First-principles data

1. LaY2Ge4 [Immm, no. 71]: r²SCAN modulus of rigidity 35 GPa, Young's modulus 91 GPa
2. AgTa3O8 [Ibam, no. 72]: r²SCAN modulus of rigidity 88 GPa, Young's modulus 233 GPa
3. Pd9ZnSb2 [P4/mmm]: r²SCAN modulus of rigidity 54 GPa, Young's modulus 146 GPa
4. Hf2Te [C2/m, no. 12]: r2SCAN+rVV10 modulus of rigidity 44 GPa, Young's modulus 113 GPa
5. ZnSiF6 (zinc fluorosilicate) [R-3, no. 148]: r²SCAN modulus of rigidity 39 GPa, Young's modulus 88 GPa
6. Sc4SbTe3 [Cmmm, no. 65]: r2SCAN+rVV10 modulus of rigidity 37 GPa, Young's modulus 94 GPa
7. YAl7N8 [Cm]: r²SCAN modulus of rigidity 93 GPa, Young's modulus 240 GPa
8. perovskite calcium zirconium sulfide: r²SCAN modulus of rigidity 41 GPa, Young's modulus 104 GPa
9. vacancy-ordered double perovskite cesium hexachlorotechnetate: r2SCAN+rVV10 modulus of rigidity 9 GPa, Young's modulus 22 GPa
10. CsSmCdSe3 [Cmcm]: r²SCAN modulus of rigidity 15 GPa, Young's modulus 37 GPa
11. LiSnP [P63mc, no. 186]: r²SCAN modulus of rigidity 18 GPa, Young's modulus 46 GPa
12. ScNi2Ga [Fm-3m]: r²SCAN modulus of rigidity 57 GPa, Young's modulus 151 GPa
13. ordered Mg0.75Hg0.25Te [I-42m, no. 121]: r²SCAN modulus of rigidity 14 GPa, Young's modulus 36 GPa
14. IrCu2Al7 [P4/mnc, no. 128]: r²SCAN modulus of rigidity 80 GPa, Young's modulus 200 GPa
15. Ba4ZrO6 [R-3c, no. 167]: r²SCAN modulus of rigidity 39 GPa, Young's modulus 101 GPa
16. W2N3 [Cm]: r²SCAN modulus of rigidity 197 GPa, Young's modulus 481 GPa
17. K3Cd2SbO6 [C2/m, no. 12]: r²SCAN modulus of rigidity 44 GPa, Young's modulus 114 GPa
18. CsAs2Te4 [P-1, no. 2]: r2SCAN+rVV10 modulus of rigidity 7 GPa, Young's modulus 19 GPa
19. Er2Mg2Ru [I4/mmm, no. 139]: r²SCAN modulus of rigidity 34 GPa, Young's modulus 85 GPa
20. V (vanadium) [Pm-3n, no. 223]: r2SCAN+rVV10 modulus of rigidity 42 GPa, Young's modulus 117 GPa; vs measured: V (Im-3m): shear modulus 46.4 GPa, Young's modulus 127.6 GPa (isotropic mean value)
21. Ca3IrO6 [R-3]: r²SCAN modulus of rigidity 48 GPa, Young's modulus 125 GPa
22. KMgAs [P4/nmm, no. 129]: r²SCAN modulus of rigidity 20 GPa, Young's modulus 49 GPa
23. CaLaGe2 [Amm2]: r²SCAN modulus of rigidity 40 GPa, Young's modulus 98 GPa
24. Ti2ZnN [P63/mmc]: GGA-PBEsol modulus of rigidity 99 GPa, Young's modulus 244 GPa
25. MnAl3 [I4/mmm, no. 139]: r²SCAN modulus of rigidity 73 GPa, Young's modulus 168 GPa
26. Ga7Te10 [R32, no. 155]: r2SCAN+rVV10 modulus of rigidity 18 GPa, Young's modulus 43 GPa
27. LuNiAl2 [Cmcm]: r²SCAN modulus of rigidity 70 GPa, Young's modulus 173 GPa
28. Co3Al2Si [P-3m1, no. 164]: r²SCAN modulus of rigidity 118 GPa, Young's modulus 298 GPa
29. FePtO4 [Cmmm, no. 65]: r2SCAN+U modulus of rigidity 84 GPa, Young's modulus 220 GPa
30. NaZn2GaTe4 [I-42m, no. 121]: r2SCAN+rVV10 modulus of rigidity 13 GPa, Young's modulus 34 GPa
31. BaAu3Zn2 [P6/mmm]: r²SCAN modulus of rigidity 27 GPa, Young's modulus 73 GPa
32. ScSbSe3 [P21/m, no. 11]: r2SCAN+D4 modulus of rigidity 16 GPa, Young's modulus 41 GPa